DFT results

We ran optB88-vdW//r²SCAN+rVV10 on the reaction O-[C4H12NSi]* + Mo(NMe2)4 → O-Mo(NMe2)3* + [C4H12NSi]NMe2 (Mo(NMe2)4 = tetrakis(dimethylamido)molybdenum) at a full inhibitor layer of bis(dimethylamino)dimethylsilane (bound by SiMe2(NMe2)2 + H* → SiC4H12N* + C2H7N; 2.1 per nm²) on amorphous SiO2 with 4.1 OH/nm² (1.45 nm² periodic slab model) (remark: not checked against measurements; its electronic state is in doubt; one patch of a glass that a learned potential made; the slab has a lower form) and found that its reaction energy (from the separated reactants to the adsorbed products) is 0.72 eV.
When the reaction Hf(MeCp)2Me(OMe) → C14H19HfO* + H* (by C-H scission; Hf(MeCp)2Me(OMe) = methoxo(methyl)bis(methylcyclopentadienyl)hafnium) on bare Ru(0001) (1.01 nm² cell) is calculated with RPBE//r²SCAN+rVV10 (remark: not checked against measurements; other bonds change too), the reaction energy (from the separated reactants to the adsorbed products) is 0.65 eV.
We ran r²SCAN+rVV10 on the reaction N-H* + MoOCl4 → N-MoOCl3* + HCl on TiN(111), with a full layer of NH in the places of the next N (0.93 nm² cell) (remark: not checked against measurements; the path was followed in a higher electronic state) and found that its reaction energy (from the separated reactants to the adsorbed products) is -1.39 eV and its desorption energy of the gaseous product is 0.46 eV.
We ran ωB97M-V//r²SCAN+rVV10 on the reaction HfCl4 → HfCl3* + Cl* at a full inhibitor layer of 1-hexyne (bound by BuCCH + OH* → C6H9* + H2O; 5.0 per nm²), less one molecule per cell, on amorphous HfO2 with 6.7 OH/nm² (1.19 nm² periodic slab model) (remark: not checked against measurements; one patch of a glass that a learned potential made) and found that its reaction energy (from the separated reactants to the adsorbed products) is -1.78 eV.
When the reaction [C6H6N]* + Ru(EtCp)2 → EtCp* + [C6H6N]Ru(EtCp) (Ru(EtCp)2 = bis(ethylcyclopentadienyl)ruthenium) at a full inhibitor layer of aniline (bound by aniline → C6H6N* + ½ H2; 5.4 per nm²), less one molecule per cell, on clean (111) facet of Cu (1.48 nm² periodic slab model) is calculated with optB88-vdW//r²SCAN+rVV10 (remark: not checked against measurements; a surface atom is drawn up, over an unknown barrier), the reaction energy (from the separated reactants to the separated products) is 3.59 eV.
When the reaction Hf(NMe2)4 → C8H23HfN4* + H* (by C-H scission; Hf(NMe2)4 = tetrakis(dimethylamido)hafnium) at a full inhibitor layer of tris(dimethylamino)(methyl)silane (bound by SiMe(NMe2)3 → SiC5H15N2* + C2H6N*; 1.3 per nm²) on bare W(110) (1.48 nm² cell) is calculated with rev-vdW-DF2//r²SCAN+rVV10 (remark: not checked against measurements; a product has no bond to the surface, and might desorb; the inhibitors move aside, over an unknown barrier), the reaction energy (from the separated reactants to the adsorbed products) is 0.31 eV.
When the reaction O-H* + Hf(NMe2)4 → O-Hf(NMe2)3* + HNMe2 (Hf(NMe2)4 = tetrakis(dimethylamido)hafnium) at a full inhibitor layer of butylphosphonic acid (bound by BuPO3H2 → PC4H10O3* + H*; 2.8 per nm²) on (0001) surface of wurtzite CoO bearing 5.7 bridging OH groups per square nanometre, representing cobalt native oxide (1.40 nm² periodic slab model) is calculated with rev-vdW-DF2//r²SCAN+rVV10 (remark: not checked against measurements; a product has no bond to the surface, and might desorb; a surface atom is drawn up, over an unknown barrier; other bonds change too; this method nearly closes the oxide's gap), the reaction energy (from the separated reactants to the adsorbed products) is -1.91 eV and the reaction energy (from the separated reactants to the separated products) is -1.38 eV.
We ran r²SCAN+rVV10 on the reaction Ru(EtCp)2 → C14H17Ru* + H* (by C-H scission; Ru(EtCp)2 = bis(ethylcyclopentadienyl)ruthenium) at a full inhibitor layer of butylphosphonic acid (bound by BuPO3H2 + OH* → PC4H10O3* + H2O; 3.4 per nm²) on amorphous MoO3 with 4.1 OH/nm² (model of the native oxide on Mo) (1.46 nm² periodic slab model) (remark: not checked against measurements; one patch of a glass that a learned potential made) and found that its reaction energy (from the separated reactants to the adsorbed products) is 0.23 eV.
When the reaction Ru(tmm)(CO)3 → Ru(tmm)(CO)2* + CO (Ru(tmm)(CO)3 = tricarbonyl(trimethylenemethane)ruthenium) at a full inhibitor layer of pyridine (bound by pyridine → pyridine*; 1.9 per nm²), less one molecule per cell, on disordered RuO2 layer on Ru(0001), with 3.8 OH per nm² (a model of ruthenium's native oxide) (1.57 nm² cell) is calculated with rev-vdW-DF2//r²SCAN+rVV10 (remark: not checked against measurements; its electronic state is in doubt; one patch of a glass that a learned potential made), the reaction energy (from the separated reactants to the separated products) is 0.62 eV.